When La2Zn5Ga3 (#72) is calculated with DFT-r2SCAN, the ε_1 at 633 nm is 2.1 and the imaginary part of the dielectric function at 633 nm is 22.
When LiAl(SeO4)2 (C2/m) is calculated with r2SCAN + SOC, the hole-band spin splitting is 0.00 meV, the k-linear spin-splitting coefficient of the valence band is 0.00 eV Å, the spin splitting Δ_CB is 0.00 meV and the conduction-band spin-splitting coefficient α is 0.00 eV Å.
We ran DFT-r2SCAN on Fe2Co (I4/mmm) and found that its bulk elastic modulus is 196 GPa.
We ran r2SCAN+rVV10 on C12H22Er2O23 (#1) and found that its density of states effective mass for electrons is 5.8 mₑ, its N_c at 300 K is 3.5e+20 cm⁻³, its E_CB2 − E_CB1 is 0.02 eV, its effective mass (holes) is 18 mₑ, its hole density-of-states effective mass is 13 mₑ and its hole effective density of states (Nv) at 300 K is 1.2e+21 cm⁻³.